Calculated properties

MgHf3N4 in R-3m by r²SCAN, quasi-harmonic to first order => average linear CTE at 300 K (r2SCAN) 8.1 ppm/K, average linear thermal expansion coefficient from 300 to 1000 K calculated with r2SCAN 9.39 ppm/K, thermodynamic Gruneisen parameter γth at T = 300 K from the r2SCAN meta-GGA 1.92, constant-volume thermal pressure coefficient at 300 K from the r2SCAN functional 5.49 MPa/K
SnEuLi in Pnma by r²SCAN, quasi-harmonic to first order => average linear CTE at 300 K (r2SCAN) 19.5 ppm/K, thermodynamic Gruneisen parameter γth at T = 300 K from the r2SCAN meta-GGA 1.32, constant-volume thermal pressure coefficient at 300 K from the r2SCAN functional 2.01 MPa/K
CoFeSi2 in P21 by r²SCAN, quasi-harmonic to first order => average linear CTE at 300 K (r2SCAN) 8.8 ppm/K, average linear thermal expansion coefficient from 300 to 1000 K calculated with r2SCAN 10.12 ppm/K, thermodynamic Gruneisen parameter γth at T = 300 K from the r2SCAN meta-GGA 1.82, constant-volume thermal pressure coefficient at 300 K from the r2SCAN functional 5.89 MPa/K
CoPrSrO4 in I4mm by r²SCAN, quasi-harmonic to first order => average linear CTE at 300 K (r2SCAN) 9.4 ppm/K, average linear thermal expansion coefficient from 300 to 1000 K calculated with r2SCAN 10.8 ppm/K, thermodynamic Gruneisen parameter γth at T = 300 K from the r2SCAN meta-GGA 1.71, constant-volume thermal pressure coefficient at 300 K from the r2SCAN functional 4.56 MPa/K